DFT results

| Compound | Symmetry | Theory | Wavelength (dip in reflectance) [nm] | Reflectance (dip in reflectance) [%] |
|---|---|---|---|---|
| BaIn | I4/mmm | r2SCAN | 480 | 41 |